Calculated properties

crystal; symmetry; case; functional; remark; result
2-atom Mo cluster on α-SiO₂(101) (cristobalite) with a surface Cl density of 4.9 nm⁻²; -; most stable cluster geometry obtained, surface reaction not included; rev-vdW-DF2; "the same calculation in r2SCAN+rVV10 missed its lab check; rests on an intact structure that is metastable against reacting with the surface"; "binding energy per atom against isolated adatoms (positive if bound) 2.15 eV; energy to detach one atom as an isolated adatom 4.31 eV; energy per atom relative to the bulk metal 4.37 eV; binding energy per atom against free atoms (positive if bound) 2.39 eV"
the gas-phase reaction Ru(dmbd)(CO)2 + cyclo[NHSiH2NHSiH2] → RuH(cyclo[NSiH2NHSiH2])(dmbd)(CO)2; -; "second reactant: a molecular model of a silazane ring of two Si; surface modeled: silicon nitride; dmbd: 2,3-dimethylbutadiene"; PW6B95-D3(BJ)//ωB97X-D3(BJ); "not checked against measurements; the pair has a much lower bound form, so the molecule may stay on the site instead; a structure keeps a stray imaginary mode"; reaction enthalpy at 298 K 7.1 kJ/mol
GaN; P6₃mc, #186; wurtzite-type, equal biaxial tensile strain parallel to (0001), out-of-plane lattice parameter optimized; DFT-r2SCAN; on a coarse k-mesh that may miss the band edges; band gap (at r2SCAN's highest stress) 0.72 eV
surface step cyclo[CH(SiH)CHCHCHCH]* → cyclo[CH(Si)CHCHCHCH]* + H* on the Ni-terminated δ-Ni₂Si(100) surface, axes b < a < c; -; -; rev-vdW-DF2; this method missed its lab check; activation barrier from the adsorbed reactant 0.05 eV
CH₃CH(CH₃)CH₃* dissociation to CH₃C(CH₃)CH₃* + H* on the HfN(100) surface exposing both Hf and N; -; -; rev-vdW-DF2; "not checked against measurements; the program warned about an electronic state"; reaction energy (each species adsorbed separately) -0.11 eV
amorphous mixed oxide of indium, gallium and zinc in the atomic proportions 1:1:4; -; "O atom (bonded to 1 In, 1 Ga and 1 Zn; 2.81 Å from the defect) at an O vacancy holding one H (charge -1; as H on metal; the missing O was bonded to 2 Ga and 1 Zn; nearest metals Ga at 1.8 Å, Zn at 1.9 Å, Ga at 2.7 Å, Ga at 3.1 Å and Ga at 3.4 Å)"; DFT-r2SCAN; "not checked against measurements; a learned potential made the glass; it may ionize in a larger cell; metals trap two of the electrons, and in HSE06 such forms are almost never as stable as charge +1; without the cell's charged background, about 0.2 eV higher per unit of positive charge; with the core hole its sign may differ"; "initial-state O 1s binding-energy shift (relative to its element's mean in the defect-free film) -0.48 eV; initial-state O 1s binding-energy shift (relative to the same atom without the defect) -0.05 eV"
the gas-phase reaction Al(CH3)3 + Si(O)(OSiH3)3 → Al(CH2)(CH3)2 + Si(OH)(OSiH3)3; -; "second reactant: a molecular model of a non-bridging oxygen, which is an Si-O radical; surface modeled: silica"; collision theory for hard spheres 5 Å across; "not checked against measurements; no saddle was found, and the real rate may be far lower; the pair has a much lower bound form, so the molecule may stay on the site instead; the pair may be trapped as a complex"; "log10 of an upper bound on the rate constant in cm³ molecule⁻¹ s⁻¹ (100 °C, high-pressure limit) -9.5; log10 of an upper bound on the rate constant in cm³ molecule⁻¹ s⁻¹ (200 °C, high-pressure limit) -9.5; log10 of an upper bound on the rate constant in cm³ molecule⁻¹ s⁻¹ (300 °C, high-pressure limit) -9.4; log10 of an upper bound on the rate constant in cm³ molecule⁻¹ s⁻¹ (400 °C, high-pressure limit) -9.4"
O vacancy in a stack of monoclinic HfO₂(010) sandwiched between TiN(001) electrodes; -; distance to the outermost electrode plane 9.4 Å, interface 2, in HfO₂ (monoclinic), coordination 4 Hf, sheet density 9.4×10¹³ cm⁻²; DFT-HSE06; "one site in one model; not checked against measurements"; "formation energy at the electrode's Fermi level (against O2 molecules) 6.51 eV; scavenging energy to move this site's O into the electrode (negative if favourable) (on an inner site of the electrode's N, which is pushed towards the interface or into it) 6.88 eV; scavenging energy to move this site's O into the electrode (negative if favourable) (in a vacancy of N that the electrode already has) 2.50 eV; energy to move this site's O to the nearer interface (negative if favourable) 0.72 eV"
elementary step MoO₂(NH)Br₂* + H* → MoO₂(NH)Br* + HBr* on β-Mo₂N(001) with mixed Mo/N termination; -; -; harmonic transition-state theory on optB88-vdW//rev-vdW-DF2; "the same calculation in rev-vdW-DF2 missed its lab check on barriers; close to its periodic image, so may depend on the cell's size; only an estimate, as no saddle converged"; "log10 of the forward rate constant in s⁻¹ (200 °C, per site at unit coverages) -3.5; log10 of the forward rate constant in s⁻¹ (300 °C, per site at unit coverages) -0.4; log10 of the forward rate constant in s⁻¹ (400 °C, per site at unit coverages) 1.8"
amorphous mixed oxide of indium, gallium and zinc in the atomic proportions 1:1:2; -; "Zn atom (neighbours O at 1.89, 1.90 and 2.06 Å; H at 1.71 Å; nearest metal Zn at 3.08 Å; 1.71 Å from the defect) at an O vacancy holding one H (charge +1; as H on metal; the missing O was bonded to 2 In and 2 Zn; nearest metals Zn at 1.8 Å, In at 2.1 Å, In at 2.3 Å, Zn at 2.5 Å and In at 3.1 Å)"; DFT-r2SCAN; "not checked against measurements; a learned potential made the glass; without the cell's charged background, about 0.2 eV higher per unit of positive charge; with the core hole its sign may differ"; "initial-state Zn 1s binding-energy shift (relative to its element's mean in the defect-free film) 0.66 eV; initial-state Zn 1s binding-energy shift (relative to the same atom without the defect) 0.84 eV"
wurtzite ZnO with Cd on 25% of the cation sites; -; (0001) film at -1% biaxial strain, one quasi-random Zn36Cd12O48 cell; DFT-r2SCAN; not checked against measurements; longitudinal sound speed along c at open circuit 5.99 km/s
step in which adsorbed Ru(C₂H₅) and adsorbed O react to give adsorbed Ru(C₂H₄) and adsorbed OH on Ru(101̄1); -; -; rev-vdW-DF2; this method missed its lab check; activation barrier from the separately adsorbed reactants 0.97 eV